Simulation summary

Calculations on the (010) surface of Sr2CaP4 in Fdd2 (8.6 Å film) with SCAN (remark: doubtful: it includes the strain energy of another functional's geometry) yield a surface energy per unit area of 0.58 J/m2.

Calculations on the (100) surface of ZrCu<sub>2</sub>Si<sub>2</sub> in I4/mmm, no. 139 (film thickness 5.6 Å) with PBEsol yield a surface energy per unit area of 1.99 J/m2.

Calculations on the (010) surface of Zr<sub>2</sub>FeSi<sub>2</sub> in C2/m, no. 12 (film thickness 7.7 Å) with PBEsol yield a surface energy per unit area of 2.66 J/m2.

With r2SCAN, we obtain for the (11-20) surface of calcium ruthenium trioxide (CaRuO<sub>3</sub>) in R-3c, no. 167 (film thickness 5.5 Å) (remark: doubtful: the cell isn't fully relaxed) a surface energy per unit area of 1.37 J/m2.

Calculations on the (010) surface of Rb<sub>2</sub>HOCl in P2<sub>1</sub>/m, no. 11 (film thickness 4.4 Å) with SevenNet-l3i5 (machine-learned potential) yield a surface energy per unit area of 0.19 J/m2.

Calculations on the (11-20) surface of V<sub>6</sub>Mo in R-3, no. 148 (film thickness 5.6 Å) with vdW-DF-cx (remark: doubtful: it includes the strain energy of another functional's geometry) yield a surface energy per unit area of 3.33 J/m2.

With PBEsol, we obtain for the (100) surface of Ba<sub>2</sub>Cu<sub>2</sub>O<sub>3</sub> in C2/m, no. 12 (film thickness 6.5 Å) a surface energy per unit area of 0.52 J/m2.

Calculations on the (001) surface of V<sub>3</sub>CrMn in Cmcm, no. 63 (film thickness 6.1 Å) with LDA (remark: doubtful: it includes the strain energy of another functional's geometry) yield a surface energy per unit area of 3.58 J/m2.

With MEAM (force field), we obtain for the (10-11) surface of Co<sub>3</sub>Ni<sub>2</sub> in R-3m, no. 166 (film thickness 4.2 Å) a surface energy per unit area of 2.03 J/m2.

Calculations on the (010) surface of Sc<sub>2</sub>CoAs in Amm2, no. 38 (film thickness 10.7 Å) with PET-OMat-S (machine-learned potential) yield a surface energy per unit area of 1.26 J/m2.

With PET-OMat-S (machine-learned potential), we obtain for the (11-20) surface of CaAl2Si2-type BaMg<sub>2</sub>As<sub>2</sub> (film thickness 13.4 Å) a surface energy per unit area of 0.62 J/m2.

Calculations on the (10-10) surface of Hf2As in P-62m (18.7 Å film) with r2SCAN yield a surface energy per unit area of 1.41 J/m2.

With mBEEF, we obtain for the (110) surface of TaPd2Zn in P4/mmm (8.0 Å film) (remark: doubtful: it includes the strain energy of another functional's geometry) a surface energy per unit area of 1.91 J/m2.

With HISS, we obtain for the (110) surface of Ga<sub>2</sub>V<sub>2</sub>O<sub>7</sub> in C2/m, no. 12 (film thickness 9.7 Å) (remark: doubtful: it includes the strain energy of another functional's geometry) a surface energy per unit area of 0.32 J/m2.

Calculations on the (11-20) surface of IrRhNi<sub>2</sub>Al<sub>4</sub> in R-3m, no. 166 (film thickness 4.2 Å) with r²SCAN+rVV10 yield a surface energy per unit area of 2.10 J/m2.

Experimentally, Ag (Fm-3m) has a mean surface energy of 1.14 J/m² (crystal-vapor). With r2SCAN, we obtain for the (11-20) surface of 4H-silver (film thickness 5.7 Å) a surface energy per unit area of 1.10 J/m2.